Compound; Space group; Theory; Result
orthorhombic Sn3Co2Fe; Cmmm, no. 65; DFT (r2SCAN); "largest local moment 2.79 Bohr magnetons; J_s 0.00 T; magnitude of the spin polarisation of the Fermi-level density of states 0.00 %; energetic preference for ferromagnetism over the lowest-lying alternative ordering -17 meV per magnetic atom"
Ta4N; I4/mmm; DFT (r2SCAN); theoretical bandgap energy 0.00 eV